Crystal	Symmetry	Functional	Remark	Softest optical mode frequency at q = 0 (negative if unstable) [1/cm]
Cu2HgSiSeTe3	P1	PET-OMAD-S (machine-learned potential)	-	23.66
intermetallic V5MnFe4	P4/mmm, No. 123	DFT (r2SCAN)	doubtful	83.75